## Li2BeCl4 [I-4]
DFT-PBE results
ΔE_f: -1.69 eV per atom
measured: Li2BeCl4 (phase not stated): formation enthalpy = -1320 kJ/mol, or -1.9544 eV/atom (298 K)

## Tl3CdF5 [C2/m]
r2SCAN+rVV10 results
magnetic moment: 0.00 μB per atom

## KPdI4 [Pmmm]
r2SCAN+rVV10 results
ΔE_f: -0.55 eV per atom

## Cs2MgCo2Se4 [P42/nnm]
r2SCAN+rVV10 results
cell volume per atom: 27.5 Å^3/atom

## K2AgIrCl6 [P-3m1]
r2SCAN+rVV10 results
cell volume per atom: 26.6 Å^3/atom

## LiCdBO3 [P-1]
r2SCANh results
computed E_gap: 4.01 eV

## La3Y4Pd3 [P63mc]
DFT-PBE results
cell volume per atom: 28.9 Å^3/atom

## TiF3 [I41]
r2SCAN+U results
density ρ: 1.98 g/cm^3
E_hull (compound itself excluded from the hull): 131 meV/atom
measured: TiF3 (R-3c): density = 3 g/cm³ (powder)